We ran PBE0-D3(BJ)/SMD//B3LYP-D4 on the aqueous oxidation of the Si-H bond of Si(OH)3-H by H2O2 with NH3 (3 further explicit waters, etchant at 1 mol/L, its parts already together, multistep oxidation) (remark: this method missed its lab check) and found that its G_rel of the reactant complex (RC) at 25 °C, with the infinitely separated reactants set to zero is 6.0 kJ/mol, its free energy of the Si–O bond-forming transition state TS1 relative to the isolated reactants at 25 °C is 51.5 kJ/mol, its relative Gibbs energy of the intermediate adduct (25 °C, separated reactants taken as zero) is 33.3 kJ/mol, its Gibbs free energy of TS2 (H–O formation, Si–H and O–O cleavage, H transfer) relative to the separated reactants at 25 °C is 68.0 kJ/mol and its G_rel of the product complex (25 °C, reference: infinitely separated reactants) is -423.5 kJ/mol. We ran ωB97M-V/SMD//B3LYP-D4 on the aqueous cleavage of the Ge-Si bond of GeH2(SiH3)-SiH3 (a cluster model of SiGe) by HF2⁻ (4 further explicit waters, etchant at 1 mol/L, direct path with no adduct) (remark: this method missed its lab check) and found that its G_rel of the reactant complex (RC) at 25 °C, with the infinitely separated reactants set to zero is 26.7 kJ/mol, its free energy of activation (ΔG‡) measured from the separate reactants for Ge-Si bond rupture accompanied by Ge-F bond formation and hydrogen transfer at 25 °C is 155.4 kJ/mol and its G_rel of the product complex (25 °C, reference: infinitely separated reactants) is 10.6 kJ/mol. We ran r2SCAN-D4/SMD//B3LYP-D4 on the aqueous cleavage of the Si-O bond of Si(OH)3-OSi(OH)3 (a cluster model of SiO2) by H3PO4 (6 further explicit waters, etchant at 1 mol/L, associative path) (remark: this method missed its lab check) and found that its G_rel of the reactant complex (RC) at 25 °C, with the infinitely separated reactants set to zero is -9.6 kJ/mol, its free energy of the Si–O bond-forming transition state TS1 relative to the isolated reactants at 25 °C is 52.9 kJ/mol, its relative Gibbs energy of the intermediate adduct (25 °C, separated reactants taken as zero) is 44.9 kJ/mol, its free-energy change from the separated reactants to the second transition state (Si–O bond scission accompanied by hydrogen transfer) at 25 °C is 53.2 kJ/mol and its G_rel of the product complex (25 °C, reference: infinitely separated reactants) is 6.5 kJ/mol. When the Ti–O scission reaction between HF and a water-solvated titanium silicate cluster (Ti(OSiH3)2(OH)-OSiH3) (extra explicit waters: 3, etchant: 1 M, path: new group binds to the metal first) is calculated with r2SCAN-D4/SMD//B3LYP-D4 (remark: this method missed its lab check; includes the metal's uptake of water; the metal may hold too few waters; forms with a further bridge, which can be much lower, were left out), the G_rel of the reactant complex (RC) at 25 °C, with the infinitely separated reactants set to zero is 0.0 kJ/mol, the relative Gibbs energy of TS1 (Ti-F bond forming and H transfer, 25 °C, separated reactants taken as zero) is 23.6 kJ/mol, the Gibbs free energy of the first intermediate (bond intact, new non-water ligand on the metal) relative to the separated reactants at 25 °C is -31.3 kJ/mol, the relative free energy of the second transition structure (H transfer) at 25 °C, with the sum of the isolated reactants set to zero is 3.8 kJ/mol, the Gibbs free energy change at 25 °C from the separated reactants to the second intermediate, with the bond intact and a new non-water ligand on the metal center is -5.6 kJ/mol and the Gibbs energy ΔG of the Ti–O bond-breaking transition state TS3 at 25 °C referenced to infinitely separated reactants is 14.7 kJ/mol.